C on Al's site in alpha-Al2O3 in R-3c (neutral, 1 unpaired electron, C relaxed off the site, 1e20 defects/cm³) was studied in PBEsol (partly with r2SCAN force constants) + T-matrix and Boltzmann transport (remark: the same calculation in r2SCAN missed its lab check; leaves out scattering by the defect's spin or reorientation), where its average inverse relaxation time for phonon-defect scattering at 2 THz (mass term only) equals 0.024 ns⁻¹, its average inverse relaxation time for phonon-defect scattering at 3 THz (mass term only) equals 0.12 ns⁻¹, its average inverse relaxation time for phonon-defect scattering at 4 THz (mass term only) equals 0.40 ns⁻¹, its average inverse relaxation time for phonon-defect scattering at 6 THz (mass term only) equals 2.5 ns⁻¹, its average inverse relaxation time for phonon-defect scattering at 8 THz (mass term only) equals 12 ns⁻¹ and its average inverse relaxation time for phonon-defect scattering at 12 THz (mass term only) equals 20 ns⁻¹.
Within r2SCAN + T-matrix and Boltzmann transport, Fe substituting for Si (Fe$_\text{Si}$) in 3C-SiC in #216 (neutral, 1e20 defects/cm³) (remark: this method missed its lab check) is found to have an average inverse relaxation time for phonon-defect scattering at 2 THz (mass term only) of 0.070 ns⁻¹, an average inverse relaxation time for phonon-defect scattering at 3 THz (mass term only) of 0.42 ns⁻¹, an average inverse relaxation time for phonon-defect scattering at 4 THz (mass term only) of 1.7 ns⁻¹, an average inverse relaxation time for phonon-defect scattering at 6 THz (mass term only) of 21 ns⁻¹, an average inverse relaxation time for phonon-defect scattering at 8 THz (mass term only) of 100 ns⁻¹ and an average inverse relaxation time for phonon-defect scattering at 12 THz (mass term only) of 41 ns⁻¹.
Within HSE06 (partly with r2SCAN force constants) + T-matrix and Boltzmann transport, Pd on Ga's site in zinc-blende GaAs in F-43m (charge -1, no free-carrier scattering, 1e20 defects/cm³) (remark: the same calculation in r2SCAN missed its lab check on dopants that give free carriers; rough, as its electronic state depends on the k-points; rough, as an atom is too loosely held to be harmonic; the force constants are rough) is found to have an average inverse relaxation time for phonon-defect scattering at 0.5 THz (mass term only) of 0.0030 ns⁻¹, an average inverse relaxation time for phonon-defect scattering at 1 THz (mass term only) of 0.064 ns⁻¹, an average inverse relaxation time for phonon-defect scattering at 1.5 THz (mass term only) of 0.61 ns⁻¹, an average inverse relaxation time for phonon-defect scattering at 2 THz (mass term only) of 6.4 ns⁻¹, an average inverse relaxation time for phonon-defect scattering at 3 THz (mass term only) of 7.1 ns⁻¹ and an average inverse relaxation time for phonon-defect scattering at 4 THz (mass term only) of 1.3 ns⁻¹.
Within r2SCAN + T-matrix and Boltzmann transport, La substituting for B (La$_\text{B}$) in c-BN (neutral, 1e20 defects/cm³) (remark: this method missed its lab check) is found to have an average inverse relaxation time for phonon-defect scattering at 3 THz (mass term only) of 4.1 ns⁻¹, an average inverse relaxation time for phonon-defect scattering at 4 THz (mass term only) of 24 ns⁻¹, an average inverse relaxation time for phonon-defect scattering at 6 THz (mass term only) of 1000 ns⁻¹, an average inverse relaxation time for phonon-defect scattering at 8 THz (mass term only) of 180 ns⁻¹, an average inverse relaxation time for phonon-defect scattering at 12 THz (mass term only) of 61 ns⁻¹ and an average inverse relaxation time for phonon-defect scattering at 16 THz (mass term only) of 56 ns⁻¹.
Y substituting for Si (Y$_\text{Si}$) in zinc-blende Ge$_{0.5}$Si$_{0.5}$ (ordered model, charge +1, Y relaxed off the site, no free-carrier scattering, 1e20 defects/cm³) was studied in HSE06 (partly with r2SCAN force constants) + T-matrix and Boltzmann transport (remark: the same calculation in r2SCAN missed its lab check on dopants that give free carriers; rough, as its electronic state depends on the k-points; the real, disordered material conducts heat much less well), where its average inverse relaxation time for phonon-defect scattering at 0.5 THz (mass term only) equals 0.0068 ns⁻¹, its average inverse relaxation time for phonon-defect scattering at 1 THz (mass term only) equals 0.13 ns⁻¹, its average inverse relaxation time for phonon-defect scattering at 1.5 THz (mass term only) equals 0.86 ns⁻¹, its average inverse relaxation time for phonon-defect scattering at 2 THz (mass term only) equals 5.1 ns⁻¹, its average inverse relaxation time for phonon-defect scattering at 3 THz (mass term only) equals 36 ns⁻¹ and its average inverse relaxation time for phonon-defect scattering at 4 THz (mass term only) equals 17 ns⁻¹.
Ge substituting for Sb (Ge$_\text{Sb}$) in AlSb in #216 (charge -1, no free-carrier scattering, 1e20 defects/cm³) was studied in PBEsol (partly with r2SCAN force constants) + T-matrix and Boltzmann transport (remark: the same calculation in r2SCAN missed its lab check on dopants that give free carriers), where its average inverse relaxation time for phonon-defect scattering at 0.5 THz (mass term only) equals 0.013 ns⁻¹, its average inverse relaxation time for phonon-defect scattering at 1 THz (mass term only) equals 0.26 ns⁻¹, its average inverse relaxation time for phonon-defect scattering at 1.5 THz (mass term only) equals 2.9 ns⁻¹, its average inverse relaxation time for phonon-defect scattering at 2 THz (mass term only) equals 15 ns⁻¹ and its average inverse relaxation time for phonon-defect scattering at 3 THz (mass term only) equals 31 ns⁻¹.
Within HSE06 (partly with r2SCAN force constants) + T-matrix and Boltzmann transport, Pt substituting for Mg (Pt$_\text{Mg}$) in periclase (MgO) (charge +2, no free-carrier scattering, 1e20 defects/cm³) (remark: the same calculation in r2SCAN missed its lab check on dopants that give free carriers) is found to have an average inverse relaxation time for phonon-defect scattering at 2 THz (mass term only) of 12 ns⁻¹, an average inverse relaxation time for phonon-defect scattering at 3 THz (mass term only) of 550 ns⁻¹, an average inverse relaxation time for phonon-defect scattering at 4 THz (mass term only) of 170 ns⁻¹, an average inverse relaxation time for phonon-defect scattering at 6 THz (mass term only) of 46 ns⁻¹, an average inverse relaxation time for phonon-defect scattering at 8 THz (mass term only) of 26 ns⁻¹ and an average inverse relaxation time for phonon-defect scattering at 12 THz (mass term only) of 22 ns⁻¹.
Se on a lattice site (Se$_\text{C}$) in cubic diamond (C) (charge +2, no free-carrier scattering, 1e20 defects/cm³) was studied in HSE06 (partly with r2SCAN force constants) + T-matrix and Boltzmann transport (remark: the same calculation in r2SCAN missed its lab check on dopants that give free carriers; from a small supercell, whose images affect the defect strongly), where its average inverse relaxation time for phonon-defect scattering at 4 THz (mass term only) equals 1.8 ns⁻¹, its average inverse relaxation time for phonon-defect scattering at 6 THz (mass term only) equals 16 ns⁻¹, its average inverse relaxation time for phonon-defect scattering at 8 THz (mass term only) equals 170 ns⁻¹, its average inverse relaxation time for phonon-defect scattering at 12 THz (mass term only) equals 210 ns⁻¹, its average inverse relaxation time for phonon-defect scattering at 16 THz (mass term only) equals 74 ns⁻¹ and its average inverse relaxation time for phonon-defect scattering at 24 THz (mass term only) equals 75 ns⁻¹.
Re substituting for In (Re$_\text{In}$) in ZB InP (neutral, 1e20 defects/cm³) was studied in PBEsol (partly with r2SCAN force constants) + T-matrix and Boltzmann transport (remark: the same calculation in r2SCAN missed its lab check; from a small supercell, whose images affect the defect strongly), where its average inverse relaxation time for phonon-defect scattering at 0.5 THz (mass term only) equals 0.026 ns⁻¹, its average inverse relaxation time for phonon-defect scattering at 1 THz (mass term only) equals 0.88 ns⁻¹, its average inverse relaxation time for phonon-defect scattering at 1.5 THz (mass term only) equals 23 ns⁻¹, its average inverse relaxation time for phonon-defect scattering at 2 THz (mass term only) equals 14 ns⁻¹ and its average inverse relaxation time for phonon-defect scattering at 3 THz (mass term only) equals 1.8 ns⁻¹.
Within PBEsol (partly with r2SCAN force constants) + T-matrix and Boltzmann transport, Rh on a lattice site (Rh$_\text{Ge}$) in Ge-I (charge -1, no free-carrier scattering, 1e20 defects/cm³) (remark: the same calculation in r2SCAN missed its lab check on dopants that give free carriers; rough, as its electronic state depends on the k-points; the host's gap nearly or wholly closes in this functional; the force constants are rough; sensitive to a small gap between the defect's levels) is found to have an average inverse relaxation time for phonon-defect scattering at 0.5 THz (mass term only) of 0.0025 ns⁻¹, an average inverse relaxation time for phonon-defect scattering at 1 THz (mass term only) of 0.051 ns⁻¹, an average inverse relaxation time for phonon-defect scattering at 1.5 THz (mass term only) of 0.59 ns⁻¹, an average inverse relaxation time for phonon-defect scattering at 2 THz (mass term only) of 4.8 ns⁻¹, an average inverse relaxation time for phonon-defect scattering at 3 THz (mass term only) of 4.0 ns⁻¹ and an average inverse relaxation time for phonon-defect scattering at 4 THz (mass term only) of 1.3 ns⁻¹.
Within PBEsol (partly with r2SCAN force constants) + T-matrix and Boltzmann transport, Cr substituting for Be (Cr$_\text{Be}$) in wurtzite BeO (charge -1, 5 unpaired electrons, no free-carrier scattering, 1e20 defects/cm³) (remark: the same calculation in r2SCAN missed its lab check on dopants that give free carriers; leaves out scattering by the defect's spin or reorientation) is found to have an average inverse relaxation time for phonon-defect scattering at 3 THz (mass term only) of 1.8 ns⁻¹, an average inverse relaxation time for phonon-defect scattering at 4 THz (mass term only) of 8.3 ns⁻¹, an average inverse relaxation time for phonon-defect scattering at 6 THz (mass term only) of 160 ns⁻¹, an average inverse relaxation time for phonon-defect scattering at 8 THz (mass term only) of 140 ns⁻¹, an average inverse relaxation time for phonon-defect scattering at 12 THz (mass term only) of 57 ns⁻¹ and an average inverse relaxation time for phonon-defect scattering at 16 THz (mass term only) of 78 ns⁻¹.
Cd substituting for Ga (Cd$_\text{Ga}$) in wurtzite GaN (charge -1, no free-carrier scattering, 1e20 defects/cm³) was studied in HSE06 (partly with r2SCAN force constants) + T-matrix and Boltzmann transport (remark: the same calculation in r2SCAN missed its lab check on dopants that give free carriers), where its average inverse relaxation time for phonon-defect scattering at 1 THz (mass term only) equals 0.017 ns⁻¹, its average inverse relaxation time for phonon-defect scattering at 1.5 THz (mass term only) equals 0.096 ns⁻¹, its average inverse relaxation time for phonon-defect scattering at 2 THz (mass term only) equals 0.35 ns⁻¹, its average inverse relaxation time for phonon-defect scattering at 3 THz (mass term only) equals 3.1 ns⁻¹, its average inverse relaxation time for phonon-defect scattering at 4 THz (mass term only) equals 26 ns⁻¹ and its average inverse relaxation time for phonon-defect scattering at 6 THz (mass term only) equals 19 ns⁻¹.
Within PBEsol (partly with r2SCAN force constants) + T-matrix and Boltzmann transport, P substituting for Hf (P$_\text{Hf}$) in monoclinic HfO$_2$ (charge -1, P relaxed off the site, no free-carrier scattering, 1e20 defects/cm³) (remark: the same calculation in r2SCAN missed its lab check on dopants that give free carriers; the host's anharmonic force constants fit less well than usual) is found to have an average inverse relaxation time for phonon-defect scattering at 1.5 THz (mass term only) of 0.73 ns⁻¹, an average inverse relaxation time for phonon-defect scattering at 2 THz (mass term only) of 2.2 ns⁻¹, an average inverse relaxation time for phonon-defect scattering at 3 THz (mass term only) of 12 ns⁻¹, an average inverse relaxation time for phonon-defect scattering at 4 THz (mass term only) of 37 ns⁻¹, an average inverse relaxation time for phonon-defect scattering at 6 THz (mass term only) of 51 ns⁻¹ and an average inverse relaxation time for phonon-defect scattering at 8 THz (mass term only) of 21 ns⁻¹.
Within r2SCAN + T-matrix and Boltzmann transport, Bi on Si's site in diamond cubic Si in Fd-3m (charge +1, no free-carrier scattering, 1e20 defects/cm³) (remark: this method missed its lab check on dopants that give free carriers) is found to have an average inverse relaxation time for phonon-defect scattering at 1 THz (mass term only) of 1.6 ns⁻¹, an average inverse relaxation time for phonon-defect scattering at 1.5 THz (mass term only) of 15 ns⁻¹, an average inverse relaxation time for phonon-defect scattering at 2 THz (mass term only) of 210 ns⁻¹, an average inverse relaxation time for phonon-defect scattering at 3 THz (mass term only) of 140 ns⁻¹, an average inverse relaxation time for phonon-defect scattering at 4 THz (mass term only) of 75 ns⁻¹ and an average inverse relaxation time for phonon-defect scattering at 6 THz (mass term only) of 75 ns⁻¹.
Within HSE06 (partly with r2SCAN force constants) + T-matrix and Boltzmann transport, Er on In's site in bixbyite In2O3 in Ia-3 (C2-symmetric In site, neutral, 1e20 defects/cm³) (remark: the same calculation in r2SCAN missed its lab check) is found to have an average inverse relaxation time for phonon-defect scattering at 0.5 THz (mass term only) of 0.0031 ns⁻¹, an average inverse relaxation time for phonon-defect scattering at 1 THz (mass term only) of 0.053 ns⁻¹, an average inverse relaxation time for phonon-defect scattering at 1.5 THz (mass term only) of 0.32 ns⁻¹, an average inverse relaxation time for phonon-defect scattering at 2 THz (mass term only) of 1.4 ns⁻¹, an average inverse relaxation time for phonon-defect scattering at 3 THz (mass term only) of 12 ns⁻¹ and an average inverse relaxation time for phonon-defect scattering at 4 THz (mass term only) of 17 ns⁻¹.
Within HSE06 (partly with r2SCAN force constants) + T-matrix and Boltzmann transport, Fe on Zn's site in wurtzite ZnO in P63mc (charge +1, 5 unpaired electrons, no free-carrier scattering, 1e20 defects/cm³) (remark: the same calculation in r2SCAN missed its lab check on dopants that give free carriers; leaves out scattering by the defect's spin or reorientation; the longest shear waves are probably too slow) is found to have an average inverse relaxation time for phonon-defect scattering at 0.5 THz (mass term only) of 0.00023 ns⁻¹ and an average inverse relaxation time for phonon-defect scattering at 1 THz (mass term only) of 0.0035 ns⁻¹.
Sb substituting for Ga (Sb$_\text{Ga}$) in monoclinic Ga$_2$O$_3$ (octahedral Ga site, charge +2, no free-carrier scattering, 1e20 defects/cm³) was studied in HSE06 (partly with r2SCAN force constants) + T-matrix and Boltzmann transport (remark: the same calculation in r2SCAN missed its lab check on dopants that give free carriers), where its average inverse relaxation time for phonon-defect scattering at 1.5 THz (mass term only) equals 0.29 ns⁻¹, its average inverse relaxation time for phonon-defect scattering at 2 THz (mass term only) equals 1.3 ns⁻¹, its average inverse relaxation time for phonon-defect scattering at 3 THz (mass term only) equals 14 ns⁻¹, its average inverse relaxation time for phonon-defect scattering at 4 THz (mass term only) equals 31 ns⁻¹ and its average inverse relaxation time for phonon-defect scattering at 6 THz (mass term only) equals 16 ns⁻¹.
Within r2SCAN + T-matrix and Boltzmann transport, W substituting for Al (W$_\text{Al}$) in 2H-AlN (charge +1, 2 unpaired electrons, no free-carrier scattering, 1e20 defects/cm³) (remark: this method missed its lab check on dopants that give free carriers; leaves out scattering by the defect's spin or reorientation) is found to have an average inverse relaxation time for phonon-defect scattering at 2 THz (mass term only) of 7.1 ns⁻¹, an average inverse relaxation time for phonon-defect scattering at 3 THz (mass term only) of 120 ns⁻¹, an average inverse relaxation time for phonon-defect scattering at 4 THz (mass term only) of 550 ns⁻¹, an average inverse relaxation time for phonon-defect scattering at 6 THz (mass term only) of 89 ns⁻¹, an average inverse relaxation time for phonon-defect scattering at 8 THz (mass term only) of 56 ns⁻¹ and an average inverse relaxation time for phonon-defect scattering at 12 THz (mass term only) of 76 ns⁻¹.
F substituting for As (F$_\text{As}$) in zinc-blende AlAs (neutral, F relaxed off the site, like an interstitial beside a vacancy, 1e20 defects/cm³) was studied in HSE06 (partly with r2SCAN force constants) + T-matrix and Boltzmann transport (remark: the same calculation in r2SCAN missed its lab check), where its average inverse relaxation time for phonon-defect scattering at 0.5 THz (mass term only) equals 0.0086 ns⁻¹, its average inverse relaxation time for phonon-defect scattering at 1 THz (mass term only) equals 0.14 ns⁻¹, its average inverse relaxation time for phonon-defect scattering at 1.5 THz (mass term only) equals 0.74 ns⁻¹, its average inverse relaxation time for phonon-defect scattering at 2 THz (mass term only) equals 2.6 ns⁻¹, its average inverse relaxation time for phonon-defect scattering at 3 THz (mass term only) equals 19 ns⁻¹ and its average inverse relaxation time for phonon-defect scattering at 4 THz (mass term only) equals 56 ns⁻¹.
Within r2SCAN + T-matrix and Boltzmann transport, Ti on B's site in zinc-blende BP in F-43m (charge +1, Ti relaxed off the site, no free-carrier scattering, 1e20 defects/cm³) (remark: this method missed its lab check on dopants that give free carriers) is found to have an average inverse relaxation time for phonon-defect scattering at 1.5 THz (mass term only) of 0.052 ns⁻¹, an average inverse relaxation time for phonon-defect scattering at 2 THz (mass term only) of 0.18 ns⁻¹, an average inverse relaxation time for phonon-defect scattering at 3 THz (mass term only) of 1.1 ns⁻¹, an average inverse relaxation time for phonon-defect scattering at 4 THz (mass term only) of 5.1 ns⁻¹, an average inverse relaxation time for phonon-defect scattering at 6 THz (mass term only) of 91 ns⁻¹ and an average inverse relaxation time for phonon-defect scattering at 8 THz (mass term only) of 78 ns⁻¹.
Within r2SCAN + T-matrix and Boltzmann transport, Sn substituting for Si (Sn$_\text{Si}$) in beta-Si$_3$N$_4$ in #176 (neutral, 1e20 defects/cm³) (remark: this method missed its lab check; this method makes the pure crystal's conductivity far too high) is found to have an average inverse relaxation time for phonon-defect scattering at 2 THz (mass term only) of 1.8 ns⁻¹, an average inverse relaxation time for phonon-defect scattering at 3 THz (mass term only) of 17 ns⁻¹, an average inverse relaxation time for phonon-defect scattering at 4 THz (mass term only) of 68 ns⁻¹, an average inverse relaxation time for phonon-defect scattering at 6 THz (mass term only) of 190 ns⁻¹, an average inverse relaxation time for phonon-defect scattering at 8 THz (mass term only) of 90 ns⁻¹ and an average inverse relaxation time for phonon-defect scattering at 12 THz (mass term only) of 66 ns⁻¹.
Within HSE06 (partly with r2SCAN force constants) + T-matrix and Boltzmann transport, O substituting for As (O$_\text{As}$) in ZB InAs (charge +1, no free-carrier scattering, 1e20 defects/cm³) (remark: the same calculation in r2SCAN missed its lab check on dopants that give free carriers) is found to have an average inverse relaxation time for phonon-defect scattering at 0.5 THz (mass term only) of 0.014 ns⁻¹, an average inverse relaxation time for phonon-defect scattering at 1 THz (mass term only) of 0.28 ns⁻¹, an average inverse relaxation time for phonon-defect scattering at 1.5 THz (mass term only) of 2.8 ns⁻¹ and an average inverse relaxation time for phonon-defect scattering at 2 THz (mass term only) of 8.7 ns⁻¹.
Sb substituting for Ga (Sb$_\text{Ga}$) in GaInZnO$_4$ in #160 (ordered model, charge +2, no free-carrier scattering, 1e20 defects/cm³) was studied in PBEsol (partly with r2SCAN force constants) + T-matrix and Boltzmann transport (remark: the same calculation in r2SCAN missed its lab check on dopants that give free carriers; the real, disordered material conducts heat much less well), where its average inverse relaxation time for phonon-defect scattering at 0.5 THz (mass term only) equals 0.0035 ns⁻¹, its average inverse relaxation time for phonon-defect scattering at 1 THz (mass term only) equals 0.058 ns⁻¹, its average inverse relaxation time for phonon-defect scattering at 1.5 THz (mass term only) equals 0.34 ns⁻¹, its average inverse relaxation time for phonon-defect scattering at 2 THz (mass term only) equals 1.2 ns⁻¹, its average inverse relaxation time for phonon-defect scattering at 3 THz (mass term only) equals 3.3 ns⁻¹ and its average inverse relaxation time for phonon-defect scattering at 4 THz (mass term only) equals 28 ns⁻¹.
Within r2SCAN + T-matrix and Boltzmann transport, C substituting for B (C$_\text{B}$) in cubic BAs in #216 (charge +1, no free-carrier scattering, 1e20 defects/cm³) (remark: this method missed its lab check on dopants that give free carriers) is found to have an average inverse relaxation time for phonon-defect scattering at 1.5 THz (mass term only) of 5.7e-05 ns⁻¹, an average inverse relaxation time for phonon-defect scattering at 2 THz (mass term only) of 0.00019 ns⁻¹, an average inverse relaxation time for phonon-defect scattering at 3 THz (mass term only) of 0.0011 ns⁻¹, an average inverse relaxation time for phonon-defect scattering at 4 THz (mass term only) of 0.0049 ns⁻¹, an average inverse relaxation time for phonon-defect scattering at 6 THz (mass term only) of 0.015 ns⁻¹ and an average inverse relaxation time for phonon-defect scattering at 8 THz (mass term only) of 0.0032 ns⁻¹.
H substituting for O (H$_\text{O}$) in rutile SnO$_2$ (charge +1, no free-carrier scattering, 1e20 defects/cm³) was studied in r2SCAN + T-matrix and Boltzmann transport (remark: this method missed its lab check on dopants that give free carriers; rough, as a distortion around the defect is nearly unstable), where its average inverse relaxation time for phonon-defect scattering at 1.5 THz (mass term only) equals 0.011 ns⁻¹, its average inverse relaxation time for phonon-defect scattering at 2 THz (mass term only) equals 0.031 ns⁻¹, its average inverse relaxation time for phonon-defect scattering at 3 THz (mass term only) equals 0.12 ns⁻¹, its average inverse relaxation time for phonon-defect scattering at 4 THz (mass term only) equals 0.50 ns⁻¹, its average inverse relaxation time for phonon-defect scattering at 6 THz (mass term only) equals 4.1 ns⁻¹ and its average inverse relaxation time for phonon-defect scattering at 8 THz (mass term only) equals 14 ns⁻¹.